r2SCAN+rVV10 predicts that the reaction O-H* + TiCl4 → O-TiCl3* + HCl at a full inhibitor layer of bis(dimethylamino)dimethylsilane (bound by SiMe2(NMe2)2 + H* → SiC4H12N* + C2H7N; 2.1 per nm²) on a-SiO2 (4.1 OH/nm²) (supercell area of 1.45 nm²) (remark: not checked against measurements; one patch of a glass that a learned potential made; the slab has a lower form) has a TS energy relative to separated reactants of -0.11 eV, a ΔE‡ (from the adsorbed state) of 0.57 eV, a ΔE_r for forming the adsorbed products from the non-interacting reactants of -0.31 eV and a reaction energy between isolated reactants and isolated products of -0.17 eV.
r²SCAN gives an O atom (bonded to 1 In and 2 Zn; 3.51 Å from the defect) at an O vacancy (charge +2; the missing O was bonded to 2 In and 1 Zn; nearest metals Zn at 2.4 Å, Zn at 2.8 Å, In at 2.9 Å, Ga at 3.9 Å and Zn at 4.0 Å) in amorphous InGaZnO4 of low density (4.75 g/cm³) (remark: such values missed their lab check; a learned potential made the glass; includes a lasting rearrangement of the glass) a ¹⁷O C_Q of 4.78 MHz and an asymmetry parameter η of the electric field gradient tensor of 0.69.
RPBE//rev-vdW-DF2 predicts that the H-transfer step from adsorbed HCHO to the Cu(111) surface, HCHO* → HCO* + H* has a transition-state energy relative to the gas-phase reactant of 1.14 eV.
r2SCAN with HSE06 band edges predicts that the Au interstitial in tetragonal ordered Ge0.25Si0.75 (P-4m2) (chemically ordered alloy) (remark: a lower state may be missing; a charge may not be stable; this method missed its lab check) has a lowest charge state that is stable of -1 e.
r²SCAN predicts that F migration by the interstitial mechanism in Ir (Fm-3m) (at the highest saddle for diffusion in three dimensions, F next to 6 Ir) (remark: rough, from a coarse k-mesh) has a relaxation volume ΔV_rel of 14.7 Å³.
r2SCAN+rVV10 gives a freestanding AlN thin film with (0001) orientation and 4 cation layers derived from the wurtzite structure (P63mc) (2×2 slab model with a 33 Å² cross section, F⁻/H⁺ added to the positive/negative side, 3 per side) (remark: not checked against measurements; sensitive to the arrangement of H) an E_vac(P+ face) − E_vac(P− face) of 4.86 eV.
GGA-PBEsol gives the polar Pca2₁ phase of HfO2 with 3.12 cat.% Ca and compensating vacancies on 1.56% of O sites (fully relaxed, single Hf31CaO63 SQS) (remark: not checked against measurements) a mean high-frequency relative permittivity of 5.07.
dielectric-dependent range-separated hybrid r2SCAN gives gold adatom on free-standing single-layer 1T-SnS2 (remark: such values missed their lab check) a transition level ε(+1/0) measured from the VBM of 2.37 eV, a transition level ε(+1/0) measured down from the CBM of 1.22 eV and a position of the +1/0 defect transition level relative to E_vac of -5.66 eV.
one-shot HSE06 on r2SCAN+rVV10 orbitals and geometries gives a freestanding HfO2 membrane with (011) faces and 8 cation layers, derived from the polar oIII polymorph (Pca2_1) (polar axis [001], H2O-covered surfaces (1 H2O/37 Å² each)) (remark: not checked against measurements; sensitive to the arrangement of H; the k-mesh can miss a band edge) an ionization energy I at the face with positive polarization charge of 5.76 eV, an ionization energy (IE) at the face with negative polarization charge of 8.15 eV, an E_vac − E_CBM at the positive polar face of 1.39 eV, a χ (P⁻ surface) of 3.79 eV and a computed bandgap (counting any surface states) of 4.37 eV.
r2SCAN+rVV10 gives a PtSe2 bilayer with antiparallel layers shifting laterally from AbC AcB to AbC BaC stacking order (out-of-plane pressure of 4 GPa, stacking labeled bottom to top, anions in uppercase) (remark: not checked against measurements) an in-plane lattice constant held at the single-layer value of 3.687 angstrom, a change in the electrostatic potential step (top vacuum minus bottom vacuum) of -262.4 mV, a switchable P_2D (half the absolute change in vertical dipole per area) of 1.162 pC/m, a sliding energy barrier of 61.02 meV per unit cell, an area-normalized sliding barrier of 5.183 meV/Å^2 and a peak interlayer shear stress τ_max of 1212 MPa.
PBE0-D3(BJ)//ωB97X-D3(BJ) predicts that the reaction WOF2(g) + e⁻ → WOF⁺(g) + F⁻(g) + e⁻ (remark: not checked against measurements) has a minimum energy thermochemically required for the reaction at 0 K of 11.49 eV.
r2SCAN+rVV10 predicts that the band of the Si-C stretch of CH3 bonded to Si (mixed with the wag of SiH2 bonded to C and Ge; one mode per cell) at the reacting site after the step SiH3CH3(g) → SiH2CH3* + H* (at the two atoms of one dimer (bare Ge and bare Ge)) on otherwise H-covered Si(001)-2×1 (2.4 nm² cell) (remark: the product may have lower forms) has a harmonic wavenumber of 710 cm⁻¹ and a harmonic wavenumber with deuterium substituted for hydrogen of 632 cm⁻¹.